First-principles data

According to rev-vdW-DF2//r²SCAN+rVV10, the reaction Mo(CO)6 → Mo(CO)5* + CO* on bare NiAl(110) (0.92 nm² cell) (remark: not checked against measurements) has an adsorbed-product state energy with respect to the isolated reactants (with annealing of the surface) of -1.49 eV.
At the r²SCAN ΔSCF level, an O atom (neighbours In at 2.09 Å (which has 6 O), In at 2.14 Å (6 O), In at 2.23 Å (5 O); 2.82 Å from the defect) at interstitial H (charge -1; as H on metal; nearest metals Zn at 1.7 Å, In at 1.9 Å, Zn at 2.5 Å, Zn at 3.2 Å and In at 3.3 Å) in amorphous indium-zinc oxide (1:1 In:Zn) (remark: not checked against measurements; a learned potential made the glass; usually not the lowest form at this charge; without the cell's charged background, about 0.2 eV higher per unit of positive charge) shows a ΔBE(O 1s) relative to the O mean in the defect-free film of -0.80 eV.
At the ωB97M-V//ωB97X-D3(BJ) level, gaseous B(CH2Ph)Cl2 (name: (benzyl)dichloroborane) shows a B-centred 2p character of the orbital holding the additional electron in the structurally relaxed anion of 52 %, a Cl-centred 3p character of the orbital holding the additional electron in the structurally relaxed anion of 17 %, a B-centred 2s character of the orbital holding the additional electron in the structurally relaxed anion of 12 %, a C-centred 2p character of the orbital holding the additional electron in the structurally relaxed anion of 7 %, a fraction of the excess-electron orbital not spanned by the occupied free-atom shells at the anion equilibrium geometry of 10 % and a r_rms (added-electron orbital, anion at its optimized geometry) of 2.0 Å.
According to rev-vdW-DF2, an ordered monolayer of the carboxylic acid C9H18O2 (R-COOH → RCOO* + ½ H2, R = octyl) on bare Co(0001) (remark: not checked against measurements; a small difference, which magnifies errors) has a reaction energy ΔEr per molecule inserted into the monolayer (from 3.81 to 4.76 molecules/nm², negative if downhill) of -1.7 eV and a reaction energy ΔEr per molecule inserted into the monolayer (from 4.76 to 5.44 molecules/nm², negative if downhill) of -1.2 eV.
According to transition-state theory on r²SCAN+rVV10, the reaction [CH3O]* + Ru(dmbd)(CO)3 → [CH3O]Ru(dmbd)(CO)2* + CO (Ru(dmbd)(CO)3 = tricarbonyl(2,3-dimethylbutadiene)ruthenium) at a full inhibitor layer of trimethoxy(propyl)silane (bound by Si(nPr)(OMe)3 → SiC5H13O2* + CH3O*; 1.7 per nm²) on bare TiN(100) (1.78 nm² cell, gas at 10 Pa) (remark: not checked against measurements; its electronic state is in doubt; with estimated vibrations) has an Arrhenius activation energy of the reaction from the adsorbed state at 250 °C of 2.34 eV, a base-10 logarithm of the Arrhenius A factor for reaction from the adsorbed precursor state in s⁻¹ at 250 °C of 11.8 and a log10 of the rate constant from the adsorbed state in s⁻¹ at 250 °C of -10.7.
At the r²SCAN + spin-orbit coupling + Boltzmann transport with a constant mean free path level, B2 LuIr (r2SCAN-relaxed structure) (remark: the same calculation in r2SCAN missed its lab check; the mean Hall coefficient's sign depends on the scattering that is assumed) shows a normal Hall coefficient at 295 K (low field, negative for n-type conduction) of 3.29 ×10⁻¹⁰ m³/C.
According to ωB97X-D3(BJ), gaseous SiCl3(OCH2CF3)⁻ (doublet, anion of: trichloro(2,2,2-trifluoroethoxy)silane) has a length of the shortest bond between central Si and ligand Cl of 2.126 Å, a largest Si–Cl separation between centre and ligand of 2.288 Å, a distance between the silicon and oxygen atoms of 1.676 Å, a smallest Cl–Si–Cl bond angle of 97 degrees, a ∠(Cl–Si–Cl)_max of 158 degrees and a narrowest Cl–Si–O angle of 94 degrees.
At the CCSD(T)//ωB97X-D3(BJ) level, the dissociative attachment of a free electron to MoClI (gas phase, products MoCl⁻ and I) (remark: not checked against measurements; a ground state's spin is unsure) shows a thermochemical onset at 0 K of 1.40 eV.
According to harmonic transition-state theory on rev-vdW-DF2, AlH2Cl* → AlH2* + Cl* on Ru(0001) (remark: this method missed its lab check on barriers; the saddle is mainly another motion than the bond's breaking) has a lg(k_fwd/s⁻¹) at 200 °C of 4.8, a lg(k_fwd/s⁻¹) at 300 °C of 6.1, a lg(k_fwd/s⁻¹) at 400 °C of 7.0, a log10 kb (s⁻¹ per site, unit coverages) at 300 °C of 8.9 and a log10 of the fraction of gas-phase collisions with the surface that lead to reaction at 300 °C of 0.0.
At the optB88-vdW//r²SCAN+rVV10 level, the reaction O-H* + HfCp2Cl2 → O-Hf(C5H5)2Cl* + HCl (HfCp2Cl2 = dichlorobis(cyclopentadienyl)hafnium) on amorphous WO3 surface bearing 4.1 OH groups per square nanometer, a model of the native oxide on W metal (1.46 nm² periodic slab model) (remark: not checked against measurements; a structure isn't fully relaxed; one patch of a glass that a learned potential made) shows an energy change of reaction from isolated reactants to adsorbed products of -1.02 eV, a reaction energy from the separated reactants to the separated products of -0.46 eV and an energy cost of desorbing the volatile by-product of 0.56 eV.
According to r²SCAN molecular dynamics, a knocked-on oxygen atom in HfO2 (hafnium oxide) (monoclinic baddeleyite structure, axes a < b < c, β = 99°, bonded to 3 Hf, 192-atom cell at 0 K, kicked about 3° off the line of one of its bonds, towards that neighbour, 3° from pointing at a bonded neighbour, 68° from the c axis, on a line that passes 0.1 Å from the Hf atom 2.0 Å ahead, one trajectory after a recoil of 35.7 eV) (remark: the pseudopotentials are a few % off in the closest collision) has a PKA kinetic energy at t = 2.71 fs of 28.76 eV, a PKA kinetic energy at t = 3.82 fs of 17.77 eV, a PKA kinetic energy at t = 5.66 fs of 0.37 eV, a PKA kinetic energy at t = 8.57 fs of 20.50 eV, a PKA kinetic energy at t = 12.55 fs of 24.83 eV and a PKA kinetic energy at t = 18.55 fs of 13.23 eV.
At the ωB97M-V//ωB97X-D3(BJ) level, gaseous RhMe(CO)2⁺ (cation of: dicarbonyl(methyl)rhodium) shows a GS spin multiplicity of 2.
At the DFT-PBEsol level, perovskite-type SrTiO3 co-doped on the Ti sublattice with 1 In and 1 Nb per 4 formula units (minimum-energy configuration among those sampled, fully optimized, P1 symmetry, a ≤ b ≤ c in pseudocubic notation) (remark: the same calculation in r2SCAN+rVV10 missed its lab check; functionals disagree on how polar it is; the cell is polar, so this may be a frozen ferroelectric's response; omits the quantum motion that keeps real SrTiO3 non-polar) shows a soft-mode frequency (E ∥ a) of 120 cm-1, a frequency of the b-polarised soft phonon of 34 cm-1, a soft-mode wavenumber along c of 62 cm-1, a relative contribution of the soft mode to the lattice dielectric constant along a of 0.14, a fraction of the b-axis ionic permittivity due to the soft mode of 0.18 and a soft-mode fraction of the ionic dielectric constant along c of 0.21.
According to scalar-relativistic r²SCAN, a single gas-phase pair of neutral Cr and Zr atoms (lowest-energy state found, zero impact parameter, as a function of c.m. collision energy) (remark: not checked against measurements) has a classical turning point at 300 eV of 0.799 Å, a classical turning point at 1000 eV of 0.582 Å and a classical turning point at 3000 eV of 0.4016 Å.
At the LAK on r²SCAN geometries level, an O atom (bonded to 1 In, 1 Ga and 1 Zn; 2.99 Å from the defect) at interstitial H (charge +1; as a hydroxyl; nearest metals Zn at 2.5 Å, Zn at 2.6 Å, Zn at 2.6 Å, Zn at 2.9 Å and Zn at 3.0 Å) in a-In–Ga–Zn–O with cation ratio In:Ga:Zn = 1:1:2 (remark: such values missed their lab check; a learned potential made the glass; includes a lasting rearrangement of the glass) shows a ¹⁷O C_Q of 4.71 MHz.
According to ωB97M-V/SMD//B3LYP-D4, the aqueous cleavage of the Si-H bond of Si(SiH3)F2-H (a cluster model of silicon) by HF2⁻ (3 further explicit waters, etchant at 1 mol/L, associative path) (remark: this method missed its lab check; the change with temperature is unreliable) has a Gibbs free energy barrier at 80 °C (largest rise from the reactants or any preceding minimum) of 40.3 kJ/mol and a log10 of the reaction rate per bond in 1/s from the Eyring equation at 80 °C with 1 M etchant of 6.9.